Relaxed structures from a DFT study of P substituting for Si at the coincidence interface of C54 TiSi2(001) with bcc Ta(110)

They can include metastable forms and reference structures, such as a clean host or a free molecule. Learned potentials proposed many of the starting structures, and made any amorphous part.

A periodic cell (PSi71Ta60Ti36), relaxed in r2SCAN with the first 33 atoms held:
168
Lattice="7.1153 4.1324 0 -7.2 12.3972 0 -0.6965 -0.1469 22.2986" pbc="T T T"
Ta 2.035 4.507 18.835
Ta 0.564 1.54 19.219
Ta -2.115 6.433 19.221
Ta 0.659 7.025 19.24
Ta 3.507 7.469 19.218
Ta -0.79 9.544 19.167
Ta -2.353 11.867 19.162
Ta -3.794 14.383 19.241
Ta -1.022 14.981 19.207
Ta -0.773 4.052 19.287
Ta 4.842 4.965 19.277
Ta -3.633 8.828 19.296
Ta 0.491 12.584 19.294
Ta 2.095 10.055 19.424
Ta -5.242 11.346 19.424
Si 4.44 3.232 21.324
Si -0.367 5.791 21.334
Si -2.848 10.268 21.32
Si -0.292 11.151 21.319
Si 2.057 1.671 21.457
Si -0.278 2.968 21.527
Ti 2.036 4.512 21.451
Si 4.355 6.055 21.519
Si -3.042 7.256 21.472
Si 2.013 7.353 21.452
Si -0.079 14.169 21.454
Ti -0.282 0.277 21.595
Ti -2.762 4.611 21.595
Ti -0.439 8.493 21.567
Ti -2.695 12.928 21.564
Ti -5.122 8.642 21.68
Si 1.973 9.988 21.915
Si -5.097 11.433 21.916
Si 3.977 3.995 1.298
Si 1.483 5.321 1.293
Ti -0.862 6.706 1.333
Si -0.802 12.272 1.35
Ti -0.875 15.015 1.311
Ti 1.573 2.57 1.394
Si -0.777 3.96 1.383
Si 6.236 5.363 1.37
Ti 3.885 6.749 1.395
Si 1.534 8.114 1.374
Si -0.93 9.445 1.368
Si -3.273 13.604 1.379
Si -3.208 8.121 1.489
Si 3.9 9.456 1.522
Ti -3.162 10.839 1.533
Ti 1.426 10.873 1.52
Si -5.635 12.265 1.52
Si 1.464 13.596 1.468
Ti 3.919 2.612 3.512
Si 1.578 4.001 3.492
Si 6.326 3.99 3.497
Si -0.901 5.322 3.527
Si 3.857 5.318 3.488
Ti 1.515 6.705 3.489
Si -0.83 8.126 3.516
Ti -0.86 10.869 3.526
Si -0.907 13.617 3.481
Si 1.514 1.231 3.589
Ti -0.846 2.593 3.552
Ti -3.215 6.716 3.614
Si 3.931 8.11 3.603
Si 1.489 9.423 3.575
Si -3.252 9.451 3.644
Ti -5.604 10.855 3.601
Si -3.216 12.282 3.582
Si 1.557 12.263 3.584
Ti 0.342 4.621 5.636
Ti 5.081 4.676 5.627
Si 2.733 6.045 5.623
Si 0.316 7.428 5.618
Si 0.35 10.217 5.647
Si -6.874 11.586 5.646
Ti 0.31 12.941 5.642
Si -2.058 14.272 5.615
Si 0.375 1.928 5.716
Si -2.084 3.271 5.729
Si 2.674 3.256 5.657
Si -4.445 7.422 5.679
Si -4.383 10.198 5.735
Si -2.094 11.523 5.707
Ti -4.456 12.917 5.7
Si -1.932 6.044 5.773
Ti -2.024 8.763 5.771
Ti 2.707 8.809 5.764
Si 0.272 6.046 7.62
Si 5.129 3.233 7.654
Si 0.279 14.36 7.681
Si 2.75 1.918 7.834
Ti 2.545 4.672 7.792
Si 5.061 6.019 7.809
Si 2.565 7.265 7.836
Ti -4.244 8.738 7.809
Ti 0.434 8.892 7.778
P 2.751 10.233 7.817
Si 0.259 11.601 7.799
Ti 0.352 0.517 7.867
Si 0.196 3.261 7.901
Si -1.904 10.221 7.901
Si -4.446 11.552 7.874
Ti -2.064 12.953 7.86
Ti -2.198 4.659 8.004
Si -1.872 7.358 8.06
Si 3.966 3.85 9.576
Si -5.636 9.579 9.592
Ti 0.614 7.028 9.836
Si 2.702 8.745 9.828
Ti 1.425 2.3 9.946
Ti 1.585 11.031 9.888
Ti -0.897 14.98 9.856
Ti 3.823 6.514 9.968
Ti -3.108 11.077 9.966
Si 6.057 5.196 10.084
Si -5.636 12.031 10.136
Si -0.627 12.371 10.082
Si -3.256 13.77 10.133
Si -0.884 3.886 10.2
Si -0.632 9.459 10.179
Si -1.925 6.26 10.299
Si -3.5 8.577 10.377
Si 1.859 4.762 10.453
Ta 4.164 3.56 12.079
Ta 1.32 8.586 12.148
Ta -5.855 9.826 12.096
Ta -2.935 4.817 12.175
Ta -0.119 5.507 12.244
Ta -1.461 7.916 12.245
Ta -1.478 2.413 12.28
Ta -0.175 10.986 12.263
Ta -7.257 12.344 12.283
Ta -4.44 12.883 12.267
Ta -1.637 13.427 12.28
Ta -4.353 7.278 12.391
Ta 1.334 3.082 12.471
Ta 2.718 6.113 12.453
Ta -3.007 10.288 12.459
Ta 0.604 1.414 14.634
Ta -0.798 3.966 14.603
Ta 2.064 4.511 14.616
Ta 4.89 5.044 14.563
Ta -2.224 6.419 14.59
Ta 0.614 7.032 14.57
Ta 3.507 7.6 14.615
Ta -0.838 9.467 14.612
Ta 1.986 10.008 14.628
Ta -5.172 11.339 14.593
Ta -2.308 11.946 14.634
Ta 0.558 12.484 14.589
Ta -3.725 14.405 14.563
Ta -0.902 14.953 14.587
Ta -3.723 8.887 14.65
Ta 2.797 6.085 16.849
Ta -1.508 2.432 16.919
Ta 1.302 2.925 16.859
Ta 4.186 3.515 16.867
Ta -2.923 4.937 16.906
Ta -0.106 5.5 16.881
Ta -1.517 7.946 16.893
Ta 1.332 8.563 16.918
Ta -3.03 10.405 16.913
Ta -0.132 11.004 16.912
Ta -7.309 12.329 16.892
Ta -4.472 12.842 16.922
Ta -1.618 13.453 16.877
Ta -4.408 7.392 16.963
Ta -5.86 9.868 16.953

A periodic cell (PSi71Ta60Ti36), relaxed in r2SCAN with the first 33 atoms held:
168
Lattice="7.1153 4.1324 0 -7.2 12.3972 0 -0.6965 -0.1469 22.2986" pbc="T T T"
Ta 2.035 4.507 18.835
Ta 0.564 1.54 19.219
Ta -2.115 6.433 19.221
Ta 0.659 7.025 19.24
Ta 3.507 7.469 19.218
Ta -0.79 9.544 19.167
Ta -2.353 11.867 19.162
Ta -3.794 14.383 19.241
Ta -1.022 14.981 19.207
Ta -0.773 4.052 19.287
Ta 4.842 4.965 19.277
Ta -3.633 8.828 19.296
Ta 0.491 12.584 19.294
Ta 2.095 10.055 19.424
Ta -5.242 11.346 19.424
Si 4.44 3.232 21.324
Si -0.367 5.791 21.334
Si -2.848 10.268 21.32
Si -0.292 11.151 21.319
Si 2.057 1.671 21.457
Si -0.278 2.968 21.527
Ti 2.036 4.512 21.451
Si 4.355 6.055 21.519
Si -3.042 7.256 21.472
Si 2.013 7.353 21.452
Si -0.079 14.169 21.454
Ti -0.282 0.277 21.595
Ti -2.762 4.611 21.595
Ti -0.439 8.493 21.567
Ti -2.695 12.928 21.564
Ti -5.122 8.642 21.68
Si 1.973 9.988 21.915
Si -5.097 11.433 21.916
Si 3.98 3.996 1.296
Si 1.486 5.326 1.289
Ti -0.86 6.708 1.333
Ti -0.873 15.015 1.31
Ti 1.574 2.572 1.391
Si -0.775 3.965 1.382
Si 6.239 5.365 1.368
Ti 3.888 6.749 1.391
Si 1.534 8.117 1.374
Si -0.926 9.448 1.371
Si -0.8 12.272 1.352
Si -3.272 13.603 1.376
Si -3.205 8.122 1.488
Si 3.903 9.459 1.52
Ti -3.159 10.838 1.53
Ti 1.429 10.878 1.521
Si -5.634 12.266 1.517
Si 1.466 13.596 1.47
Ti -0.842 2.595 3.546
Ti 3.925 2.612 3.504
Si 1.573 4.008 3.482
Si 6.329 3.991 3.495
Si -0.895 5.329 3.531
Si 3.86 5.319 3.486
Ti 1.523 6.707 3.486
Si -0.828 8.126 3.519
Ti -0.853 10.872 3.535
Si -0.899 13.619 3.483
Si 1.515 1.237 3.58
Ti -3.209 6.717 3.612
Si 3.939 8.107 3.591
Si 1.493 9.429 3.569
Si -3.241 9.453 3.643
Ti -5.598 10.858 3.597
Si -3.205 12.28 3.573
Si 1.566 12.263 3.593
Si 2.683 3.283 5.628
Ti 0.347 4.624 5.636
Ti 5.087 4.675 5.626
Si 2.741 6.056 5.628
Si 0.319 7.426 5.609
Si -6.872 11.583 5.64
Ti 0.312 12.942 5.648
Si -2.055 14.269 5.615
Si 0.377 1.932 5.71
Si -2.082 3.268 5.725
Si -4.435 7.416 5.693
Ti 2.71 8.786 5.72
Si -4.374 10.198 5.722
Si 0.376 10.211 5.666
Si -2.09 11.533 5.719
Ti -4.453 12.913 5.67
Si -1.97 6.028 5.794
Ti -2.014 8.776 5.775
Si 0.287 6.069 7.609
Si 2.715 1.958 7.709
Si 5.128 3.241 7.655
Si 0.28 14.363 7.69
Ti 2.566 4.677 7.794
Si 5.087 6.019 7.811
Si 2.583 7.319 7.837
Ti -4.252 8.782 7.811
Ti 0.384 8.863 7.784
Si 2.771 10.25 7.807
Si -4.474 11.547 7.849
Si 0.338 11.575 7.8
Ti 0.36 0.518 7.856
Si 0.224 3.251 7.917
Si -1.906 10.242 7.914
Ti -2.084 12.968 7.903
Ti -2.111 4.63 8.021
Si -1.947 7.325 8.047
Si 4.008 3.901 9.591
Si -5.657 9.572 9.605
Ti 0.601 7.013 9.845
Si 2.706 8.778 9.823
Ti 1.59 2.27 9.911
Ti 1.589 11.047 9.946
Ti -0.934 14.961 9.864
Ti 3.844 6.538 9.974
Ti -3.141 11.13 9.958
Si -0.987 1.09 10.085
Si -5.721 12.001 10.141
Si -0.607 12.343 10.09
Si -0.813 3.878 10.248
Si -0.627 9.455 10.203
P -3.175 13.777 10.201
Si -1.944 6.26 10.326
Si 1.862 4.755 10.448
Si -3.498 8.608 10.381
Ta 4.119 3.557 12.099
Ta -5.855 9.829 12.111
Ta -2.943 4.821 12.192
Ta 1.324 8.587 12.158
Ta -4.438 12.89 12.228
Ta -1.504 2.402 12.296
Ta -0.122 5.515 12.266
Ta -1.459 7.923 12.261
Ta -0.172 10.99 12.285
Ta -7.282 12.334 12.298
Ta -1.624 13.438 12.291
Ta 1.282 3.074 12.428
Ta -4.339 7.293 12.406
Ta 2.708 6.106 12.453
Ta -3.003 10.3 12.453
Ta 0.601 1.42 14.629
Ta -0.804 3.965 14.611
Ta 2.053 4.505 14.614
Ta 4.876 5.039 14.569
Ta -2.227 6.42 14.602
Ta 0.611 7.034 14.582
Ta 3.501 7.598 14.62
Ta -0.84 9.471 14.623
Ta 1.984 10.012 14.635
Ta -5.174 11.349 14.591
Ta -2.311 11.948 14.635
Ta 0.559 12.49 14.603
Ta -3.739 14.403 14.555
Ta -0.908 14.953 14.6
Ta -3.724 8.896 14.658
Ta 2.795 6.083 16.85
Ta -1.512 2.431 16.923
Ta 1.297 2.925 16.858
Ta 4.179 3.513 16.866
Ta -2.927 4.936 16.911
Ta -0.11 5.498 16.884
Ta -1.518 7.948 16.898
Ta 1.331 8.564 16.924
Ta -3.031 10.409 16.915
Ta -0.13 11.006 16.917
Ta -7.31 12.33 16.892
Ta -4.474 12.845 16.916
Ta -1.62 13.454 16.88
Ta -4.409 7.396 16.967
Ta -5.858 9.873 16.956
